DFT results

[transition-state theory on r2SCAN+rVV10] α-cristobalite SiO₂ cut along the (101) plane and hydroxylated to 4.9 Q³ Si–OH groups per nm², etch step (*O)3SiCl + H2O(g) → (*O)2SiCl(OH) + *OH (H2O breaking the Si-O back bond), lateral cell size: 1.63 nm² (remark: this method missed its lab check on barriers; a higher saddle may lie on the way): log base 10 of the per-second reaction rate constant of the adsorbed species at 25 °C = -15.9, log base 10 of the per-second reaction rate constant of the adsorbed species at 250 °C = -3.7, log base 10 of the per-second reaction rate constant of the adsorbed species at 600 °C = 2.8